Formula	Space group	Case	Functional	Remark	Electron affinity [eV]
RhAsTe	-	film, in (001) orientation,, about 12 Å thick, with bismuth in place of the outermost arsenic	PBEsol	-	4.41
Ca₂BiF	P2₁/c, monoclinic	(001) facet, slab thickness = 6.9 Å	HSE06	-	2.27
Ca2CdSb2	Cmc21	(010) surface, 8.6 Å film	HSE12+SOC	-	2.37
BaMg₂Bi₂	I4/mmm, tetragonal	(101) facet, slab thickness = 8.8 Å	PBEsol	-	3.62
HgTlCl	-	(100) film, about 9 Å thick (on the ordered crystal's own axes), with Br for the outermost Cl	HISS	-	3.90
AuAlS2	R-3m	(10-10) surface, 10.2 Å film	optB88-vdW	-	5.90
CaMgS2	Cmcm	(001) surface, 8.2 Å film	rSCAN	-	1.76
LaIrCoO₆	P312, trigonal	(112̄0) facet, slab thickness = 10.1 Å	r²SCAN	doubtful	5.97
SbSeCl	-	S_Se defect in a sheet, on 1 of 10 sublattice sites	HISS	-	4.53
La₂ZnPtO₆	R3̄, rhombohedral	(112̄0) facet, slab thickness = 11.4 Å	PBEsol	-	4.81
Ga₂Al₂PSb₃	Cm, monoclinic	(010) facet, slab thickness = 10.5 Å	r²SCAN	-	4.22
tetragonal calcium dichloride	-	(101) facet, slab thickness = 10.4 Å	r²SCAN	-	1.71
Hg₃S₂Se	Cmc2₁, orthorhombic	(010) facet, slab thickness = 10.9 Å	LDA	-	5.14
SrCa₅O₆	C2/m, monoclinic	(010) facet, slab thickness = 5.1 Å	PBEsol	-	1.94
PbMn2Br6	C2/m	sheet, 1 layer	TASK	-	2.73
CdNiF₄	-	film, in (010) orientation,, ~10 Å slab cut parallel to the {110} planes of the tetragonal parent structure	HSE06	-	4.50
HgTeCl	-	nanosheet	PBEsol	-	4.07
MgSn₂Sb₂	Cmc2₁, orthorhombic	(100) facet, slab thickness = 4.7 Å	r²SCAN	-	3.81
Ag₃AuS₂	Ibam, orthorhombic	(010) facet, slab thickness = 19.0 Å	MS1	-	3.46
GaAlS₃	Cmc2₁, orthorhombic	nanosheet, 1 layer thick	HSE06+D3	-	3.44
HfPt₂S₂Se₄	C2/m, monoclinic	nanosheet, 2-layer slab	HISS+SOC	-	4.36
Cs₂TlCl₅	I4mm, tetragonal	(100) facet, slab thickness = 11.6 Å	HSE06	-	4.35
Fr₂SnI₄	I4/mmm, tetragonal	(100) facet, slab thickness = 9.2 Å	TASK	-	2.84
In₂GaAlTe₄	C2, monoclinic	(100) facet, slab thickness = 10.5 Å	PBEsol	doubtful: the cells may differ in a second way, such as a distortion that only some of them made, so their differences needn't come from the stated change	4.87